{"compound": "Wulff-shaped particle of θ (C2/m) Al2O3", "system": "with water at a chemical potential of -1.5 eV from a free molecule's energy at 0 K, from bulk and surface energies alone", "method": "r2SCAN+rVV10", "remark": "this method missed its lab check; rough under about 2 nm", "equivalent sphere diameter below which it is more stable than the α (corundum, R-3c) phase (at that phase's density) [nm]": 1.2}
{"compound": "gas-phase reaction Zr(NEt2)4 + H2O → Zr(NEt2)3(OH) + HNEt2", "method": "PBE0-D3(BJ)", "remark": "not checked against measurements; the reactants first form a complex; the barrier from the reactants' complex may be much higher", "ΔH‡ (298 K), one step, relative to separated reactants [kJ/mol]": -21.7, "single-step activation entropy from isolated reactants at T = 298 K, p = 1 bar [J/(mol K)]": -185}
{"compound": "unsupported 8-cation-layer ZrO₂ (010) slab cleaved from the centrosymmetric orthorhombic Pbcn phase", "system": "indices based on a 5.0 × 5.6 × 5.2 Å unit cell, bare surfaces", "method": "r2SCAN+rVV10", "remark": "not checked against measurements; the Pbcn crystal isn't quite a minimum; the film left that phase as it relaxed, and what it became depends on the search", "⟨d_bond⟩ in cation layer 1 from the surface (both faces averaged) [angstrom]": 2.063, "⟨d_bond⟩ in cation layer 2 from the surface (both faces averaged) [angstrom]": 2.126, "⟨d_bond⟩ in cation layer 3 from the surface (both faces averaged) [angstrom]": 2.143, "⟨d_bond⟩ in cation layer 4 from the surface (both faces averaged) [angstrom]": 2.148}
{"compound": "SiOCH model surface of methylated a-SiO₂ (2.8 Si-CH₃/nm², 1.4 OH/nm²)", "system": "reaction OH* + tBuCOOH → O2CtBu* + H2O (tBuCOOH = pivalic acid), A = 1.45 nm², P = 10 Pa", "method": "transition-state theory on ωB97M-V//r2SCAN+rVV10", "remark": "r2SCAN+rVV10 missed its lab check on sticking probabilities; one patch of a glass that a learned potential made; the slab may have a lower form", "E_a(from adsorbed state, 250 °C) in the Arrhenius rate law [eV]": 1.00, "log k (base 10, k in s⁻¹) for the surface reaction from the adsorbed state at 250 °C": 2.4, "log10 of the reverse rate constant in s⁻¹ at 250 °C": 7.6, "decadic logarithm of the reaction probability per incident molecule at 250 °C": -7.4}
{"compound": "gas-phase dissociation SeH(OMe)⁺ → SeH + OCH3⁺ (rearranged)", "method": "ωB97M-V//ωB97X-D3(BJ)", "remark": "not checked against measurements", "reaction energy for dissociation at 0 K [eV]": 0.56}
{"compound": "rutile TiO₂ supercell (8 formula units) containing 1 oxygen vacancy and 2 La substituting for Ti", "system": "lowest-energy configuration found, (110) film under +2% biaxial strain, space group P1, ideal rutile axes with a ≤ b, single domain, constant strain, 0 K", "method": "r2SCAN+rVV10 with PBEsol's Born charges and ε∞", "remark": "this method missed its lab check; the rutile cell is partly reconstructed; for one orientation of the dopants; undoped rutile TiO2 comes out much too soft", "minimum eigenvalue of the total (electronic + ionic) dielectric tensor": 13.9, "principal static dielectric constant ε_2 (ε_1 ≤ ε_2 ≤ ε_3)": 26.5, "largest eigenvalue of the static dielectric tensor": 46.6}
{"compound": "W(110) (clean surface)", "system": "MoOCl4 adsorbed on a full inhibitor layer of (dimethylamino)trimethylsilane (bound by SiMe3(NMe2) → SiC5H14N* + ½ H2; 2.0 per nm²), less one molecule per cell,, A = 1.48 nm², P = 10 Pa", "method": "transition-state theory on optB88-vdW//r2SCAN+rVV10", "remark": "not checked against measurements; with estimated vibrations", "log10 of the fractional coverage of physisorbed or chemisorbed intact molecules in equilibrium with the gas at 400 °C, not counting reactions": 0.0}
{"compound": "monoclinic (P21/c) HfO2 with Al on 12.5% of the cation sites, Si on 6.25% of the cation sites and compensating vacancies on 3.12% of the O sites", "system": "stress-free, one quasi-random Hf26Al4Si2O62 cell", "method": "r2SCAN+rVV10", "average Born effective charge of Al [e]": 3.23, "average Born effective charge of Hf [e]": 5.01, "average Born effective charge of Si [e]": 3.91, "average Born effective charge of O [e]": -2.44}
{"compound": "amorphous InGaO_x (In/Ga = 3/1)", "system": "O atom (bonded to 3 In; 3.03 Å from the defect) at interstitial H (charge -1; as a hydroxyl; nearest metals In at 2.7 Å, In at 2.7 Å, In at 2.7 Å, In at 2.8 Å and In at 2.9 Å)", "method": "HSE06 on r2SCAN geometries", "remark": "such values missed their lab check; a learned potential made the glass; it may ionize in a larger cell; metals trap two of the electrons, and in HSE06 such forms are almost never as stable as charge +1", "¹⁷O C_Q [MHz]": -2.67}
{"compound": "Ta3N5", "space_group": "Cmcm", "system": "Ga on Ta's site, on the 8f site with 6 N neighbours at a mean 2.09 Å", "method": "DD-RSH-CAM", "remark": "this charge state isn't settled", "nearest-neighbour Ga–N distance, charge state +2 [angstrom]": 1.95, "displacement of Ga from the lattice site in charge state +2 [angstrom]": 0.27, "nearest-neighbour Ga–N distance, charge state +1 [angstrom]": 1.94, "displacement of Ga from the lattice site in charge state +1 [angstrom]": 0.27, "nearest-neighbour Ga–N distance, charge state -2 [angstrom]": 1.92, "displacement of Ga from the lattice site in charge state -2 [angstrom]": 0.10}
{"compound": "cluster of 6 Al atoms on the bare monoclinic HfO₂(-111) surface", "system": "non-reacted adsorption configuration", "method": "HSE06+D3(BJ)//r2SCAN+rVV10", "remark": "the same calculation in r2SCAN+rVV10 missed its lab check; the flat form isn't level", "energy of the heaped or upright form less the flat-lying form [eV]": -0.31}
{"compound": "bare Cu(111)", "system": "ordered monolayer of the carboxylic acid C13H26O2 (R-COOH → RCOO* + ½ H2, R = dodecyl)", "method": "r2SCAN+rVV10 on rev-vdW-DF2 geometries", "remark": "this kind of calculation missed its lab check", "coverage Γ of lowest E per molecule (tested at 3.64, 4.55 and 5.21) [molecules/nm²]": 5.21}
{"compound": "interstitial H near the interface of SiO2 on Si(001) under 1.5% biaxial tension", "system": "5.5 Å into the amorphous SiO2 from interface 1, bonded to 1 O at charge +1, bonded to 1 Si at charge -1, Fermi level at the VBM of Si, against H2 molecules", "method": "HSE06", "remark": "one site in one model; not checked against measurements", "formation energy, charge state +1 [eV]": 0.91, "formation energy, charge state 0 [eV]": 2.47, "formation energy, charge state -1 [eV]": 2.51}
{"compound": "amorphous Si₃N₄ with surface densities of 4.3 NH₂ and 4.3 NH per nm²", "system": "Hf(NO3)4 adsorbed on a full inhibitor layer of acetic acid (bound by AcOH + NH2* → C2H3O2* + NH3; 4.3 per nm²), cell footprint 1.16 nm²", "method": "transition-state theory on optB88-vdW//r2SCAN+rVV10", "remark": "not checked against measurements; one patch of a glass that a learned potential made; the slab has a lower form; with estimated vibrations", "Arrhenius E_a for molecular desorption at 250 °C [eV]": 1.33, "log10 of the rate constant for non-dissociative desorption in s⁻¹ at 150 °C": 4.7, "log10 of the rate constant for non-dissociative desorption in s⁻¹ at 250 °C": 7.7, "log10 of the rate constant for non-dissociative desorption in s⁻¹ at 350 °C": 9.8}
{"compound": "InGaZnO₄ in a low-density amorphous state at 4.75 g/cm³", "system": "In atom (bonded to 4 O; 2.54 Å from the defect) at interstitial H (charge +1; as a hydroxyl; nearest metals In at 2.5 Å, In at 2.5 Å, Zn at 2.6 Å, In at 2.7 Å and In at 2.7 Å)", "method": "LAK on r2SCAN geometries", "remark": "such values missed their lab check, which had only other elements; a learned potential made the glass", "nuclear quadrupole interaction constant C_Q(¹¹⁵In) [MHz]": -263}
{"compound": "β-gallia", "system": "N atom occupying an O lattice site, O site type: 3 × Ga at mean 1.91 Å, spin polarization 0 μB at q = +3 and 1 μB at q = +2, metastable minimum used for q = +3", "method": "r2SCAN", "remark": "one charge is never the lowest (negative U); a lower electronic state was found; one charge would lose its carrier to a band; from an extrapolated curve; such barriers missed their lab check, and real ones can be far lower", "height of the crossing point above the initial-state minimum in the configuration coordinate diagram, electron capture at q = +3 [eV]": 0.70, "ΔE_b for e⁻ capture (Marcus), initial charge state +3 [eV]": 0.96}
{"compound": "F at the Σ5 (001) twist GB in bcc Mo", "system": "1 solute atom per 0.99 nm²", "method": "RPBE", "remark": "the same calculation in r2SCAN missed its lab check", "E_seg,min (from a bulk Mo substitutional site, negative if bound) [eV]": -2.15}
{"compound": "180° domain wall on (10-10) in R3c LiNbO₃", "system": "X-wall, +2% biaxial strain in the basal plane", "method": "r2SCAN+rVV10", "Li mean bond length (domain interior) [angstrom]": 2.173, "Nb mean bond length (domain interior) [angstrom]": 2.009, "average length of the bonds formed by Li at the domain boundary [angstrom]": 2.197, "average length of the bonds formed by Nb at the domain boundary [angstrom]": 1.999, "mean bond length about Li atoms at the energy maximum along the wall-migration path [angstrom]": 2.188, "mean bond length about Nb atoms at the energy maximum along the wall-migration path [angstrom]": 1.995}
{"compound": "the gas-phase dissociation AlH(PH3) → Al(PH3) + H", "method": "B2GP-PLYP-D3(BJ)//ωB97X-D3(BJ)", "remark": "not checked against measurements", "BDE at 0 K [eV]": 2.90}
{"compound": "V_O filled by two H in amorphous Ga-Zn-O, Ga:Zn = 1:1", "system": "sample size 8 (sites that can act as electron traps), Fermi level at E_C", "method": "HSE06", "remark": "a learned potential made the glass; not checked against measurements", "site fraction with stable q = 0 [%]": 62, "site fraction with stable q = +2 [%]": 38}
{"compound": "Si + Sb system (two neutral atoms in free space)", "system": "lowest electronic state found, interaction energy divided by the bare nuclear Coulomb repulsion", "method": "scalar-relativistic r2SCAN", "remark": "not checked against measurements", "screening function at an interatomic distance of 0.25 Å": 0.186, "screening function at an interatomic distance of 0.3 Å": 0.149, "screening function at an interatomic distance of 0.35 Å": 0.121, "screening function at an interatomic distance of 0.45 Å": 0.0789, "screening function at an interatomic distance of 0.5 Å": 0.0649, "screening function at an interatomic distance of 0.6 Å": 0.0460}
{"compound": "SiClOC(CH₃)(CHC(CH₃)(O)) on the Co/Si termination of CoSi(100)", "method": "RPBE//rev-vdW-DF2", "remark": "the same calculation in rev-vdW-DF2 missed its lab check", "formation energy relative to CH₄(g), H₂O(g), SiH₄(g), HCl(g) and H₂(g) [eV]": 4.93}
{"compound": "Ti2N", "space_group": "P42/mnm", "system": "W migration by the vacancy mechanism, on Ti's site, paired with a vacancy of Ti", "method": "r2SCAN", "transition-state tungsten magnetic moment [μ_B]": 0.0, "relaxation volume at the saddle point [Å³]": -1.9, "d_min(W-N) at the TS [angstrom]": 2.00, "d_min(W-Ti) at the TS [angstrom]": 2.53}
{"compound": "the reaction Rh(C2H4)2(acac)* → Rh(CH3C(O)CHC(CH2)O)(C2H4)2* + H* on Rh(111) precovered with 23.5 B per nm²", "system": "1.57 nm² cell, acac: acetylacetonate", "method": "optB88-vdW//rev-vdW-DF2", "remark": "this method puts whole depositions too far uphill; an adsorbed state may be short-lived; the surface itself rearranges; the layer rearranges into a lower form than its reference; the layer has a lower arrangement that the search missed; the search may have missed a lower arrangement of the layer", "reaction energy with each species adsorbed separately [eV]": -2.04}